Computed values

- RbVF6 in R-3m: PBE net spin moment 0.0 μ_B/atom
- CaMg4O5 in R-3m: r2SCAN atomic volume 10 Å³ per atom